Task: estimate the PBEsol result for diffusion of the Ni vacancy along the Σ7 (321)[-111] symmetric tilt grain boundary in CsCl-type NiAl (remark: not checked against measurements).
Answer: segregation energy relative to the same defect in bulk NiAl (negative = favourable) -0.05 eV